DFT results

HSE06 (partly with r²SCAN force constants) + T-matrix and Boltzmann transport run on cubic indium monoarsenide (F-43m), B interstitial, defects of charge +1 at 1 × 10²⁰ cm⁻³, no scattering by free electrons or holes (remark: the same calculation in r2SCAN missed its lab check on dopants that give free carriers; the defect's scattering is probably a little low; from a small supercell, whose images affect the defect strongly) finished: reduction of the lattice thermal conductivity at 300 K = 57 %, added thermal resistivity at 300 K = 48 m K/kW
HSE06 (partly with r²SCAN force constants) + T-matrix and Boltzmann transport run on cubic diindium trioxide, substitutional Sc on the In site, In site with C2 symmetry, charge state +2, free-carrier scattering neglected, defect concentration 1 × 10²⁰ cm⁻³ (remark: the same calculation in r2SCAN missed its lab check on dopants that give free carriers; the defect's scattering is probably a little low) finished: reduction of the lattice thermal conductivity at 300 K = 11 %, added thermal resistivity at 300 K = 9.6 m K/kW
PBEsol (partly with r²SCAN force constants) + T-matrix and Boltzmann transport run on c-elemental silicon, Br substitutional, 1 × 10²⁰ cm⁻³ defects in the +2 charge state, 1 unpaired electron each, excluding scattering by free carriers (remark: the same calculation in r2SCAN missed its lab check on dopants that give free carriers; leaves out scattering by the defect's spin or reorientation; from a small supercell, whose images affect the defect strongly) finished: reduction of the lattice thermal conductivity at 300 K = 60 %, added thermal resistivity at 300 K = 11 m K/kW
PBEsol (partly with r²SCAN force constants) + T-matrix and Boltzmann transport run on ZnTe (F-43m), As on Zn's site, charge +1, no free-carrier scattering, 1e20 defects/cm³ (remark: the same calculation in r2SCAN missed its lab check on dopants that give free carriers; the defect's scattering is probably a little low; from a small supercell, whose images affect the defect strongly) finished: reduction of the lattice thermal conductivity at 300 K = 58 %, added thermal resistivity at 300 K = 64 m K/kW
r²SCAN + T-matrix and Boltzmann transport run on 4H-SiC (P63mc), interstitial Co, 4H polytype, charge +1, 2 unpaired electrons, no free-carrier scattering, 1e20 defects/cm³, averaged over directions (remark: this method missed its lab check on dopants that give free carriers; the defect's scattering is probably a little low; leaves out scattering by the defect's spin or reorientation) finished: reduction of the lattice thermal conductivity at 300 K = 55 %, added thermal resistivity at 300 K = 2.9 m K/kW
PBEsol (partly with r²SCAN force constants) + T-matrix and Boltzmann transport run on wurtzite aluminium nitride, Mg interstitial, direction-averaged, at a neutral defect density of 1e20 cm^-3 (remark: the same calculation in r2SCAN missed its lab check) finished: reduction of the lattice thermal conductivity at 300 K = 67 %, added thermal resistivity at 300 K = 6.5 m K/kW
HSE06 (partly with r²SCAN force constants) + T-matrix and Boltzmann transport run on zincblende GeSi, substitutional S on the Ge site, ordered approximant, 1×10²⁶ neutral defects/m³ (remark: the same calculation in r2SCAN missed its lab check; rough, as its electronic state depends on the k-points; the real, disordered material conducts heat much less well; rough, as a distortion around the defect is nearly unstable; the force constants are rough) finished: reduction of the lattice thermal conductivity at 300 K = 82 %, added thermal resistivity at 300 K = 34 m K/kW
PBEsol (partly with r²SCAN force constants) + T-matrix and Boltzmann transport run on zincblende aluminium antimonide, substitutional Na on the Al site, defects of charge -2 at 1 × 10²⁰ cm⁻³, no scattering by free electrons or holes (remark: the same calculation in r2SCAN missed its lab check on dopants that give free carriers; the defect's scattering is probably a little low; rough, as an atom is too loosely held to be harmonic) finished: reduction of the lattice thermal conductivity at 300 K = 70 %, added thermal resistivity at 300 K = 57 m K/kW
r²SCAN + T-matrix and Boltzmann transport run on cassiterite (tin(IV) oxide), substitutional Ga on the Sn site, q = +1, defect density 1×10²⁰ cm⁻³, without phonon-carrier scattering, orientational average (remark: this method missed its lab check on dopants that give free carriers; the defect's scattering is probably a little low) finished: reduction of the lattice thermal conductivity at 300 K = 33 %, added thermal resistivity at 300 K = 11 m K/kW
PBEsol (partly with r²SCAN force constants) + T-matrix and Boltzmann transport run on ZnInGaO4 (IGZO) (R3m), substitutional vanadium on the In site, ordered model, q = +1, 1 unpaired electron(s), no phonon–free-carrier scattering, 1×10²⁰ cm⁻³ defects, direction-averaged (remark: the same calculation in r2SCAN missed its lab check on dopants that give free carriers; the defect's scattering is probably a little low; leaves out scattering by the defect's spin or reorientation; the change in the bonds probably reaches beyond the atoms calculated; the real, disordered material conducts heat much less well; probably a little high, from the phonon mesh; sensitive to a small gap between the defect's levels) finished: reduction of the lattice thermal conductivity at 300 K = 17 %, added thermal resistivity at 300 K = 8.9 m K/kW
HSE06 (partly with r²SCAN force constants) + T-matrix and Boltzmann transport run on wurtzite zinc monoxide (P63mc), substitutional Pt on the Zn site, charge state -1, 1 unpaired electron, off-centre Pt, no phonon scattering by free carriers, 1×10^20 cm^-3 defects, averaged over crystal directions (remark: the same calculation in r2SCAN missed its lab check on dopants that give free carriers; the defect's scattering is probably a little low; leaves out scattering by the defect's spin or reorientation) finished: reduction of the lattice thermal conductivity at 300 K = 57 %, added thermal resistivity at 300 K = 24 m K/kW